| formula | system | functional | remark | result |
|---|---|---|---|---|
| acetone adsorbed on amorphous SiO2 with 2.1 OSiMe3 and 2.1 OH per nm² | coverage 0.69 per nm², intact | r²SCAN+rVV10 | distant slab atoms move, so it may depend on the cell's size; one small patch, and a learned potential made the glass; the surface is metastable, as it has a lower form; at best metastable, as a reacted form is lower in r2SCAN+rVV10 | deformation energy of the surface 0.23 eV; deformation energy of the adsorbate 0.03 eV; interaction energy of the deformed adsorbate and surface -0.97 eV; nonlocal dispersion term of the adsorption energy -0.30 eV |
| NbCl5 adsorbed on amorphous Al2O3 with 7.2 OH per nm² | coverage 0.90 per nm², intact | r²SCAN+rVV10 | one small patch, and a learned potential made the glass; the surface is metastable, as it has a lower form | deformation energy of the surface 0.37 eV; deformation energy of the adsorbate 0.54 eV; interaction energy of the deformed adsorbate and surface -2.90 eV; nonlocal dispersion term of the adsorption energy -0.48 eV; zero-point energy change on adsorption 0.02 eV; highest harmonic wavenumber of the adsorbate 412 cm-1 |
| CF adsorbed on hydroxylated monoclinic HfO2(-111), with 2.3 terminal OH and 2.3 bridging OH per nm² | coverage 0.76 per nm², intact | r²SCAN+rVV10 | at best metastable, as a reacted form is lower in r2SCAN+rVV10 | deformation energy of the surface 1.23 eV; deformation energy of the adsorbate 0.12 eV; interaction energy of the deformed adsorbate and surface -3.78 eV; nonlocal dispersion term of the adsorption energy -0.16 eV; zero-point energy change on adsorption 0.11 eV; highest harmonic wavenumber of the adsorbate 1149 cm-1 |
| GaCl₃ on Si(100)(2×1) with a single OH and a single H on each dimer, the OH groups aligned on one side of the row | molecular adsorption, coverage 0.85 nm⁻² | r²SCAN+rVV10 | - | deformation energy of the surface 0.30 eV; deformation energy of the adsorbate 0.36 eV; interaction energy of the deformed adsorbate and surface -2.20 eV; nonlocal dispersion term of the adsorption energy -0.33 eV; zero-point energy change on adsorption 0.02 eV; highest harmonic wavenumber of the adsorbate 434 cm-1 |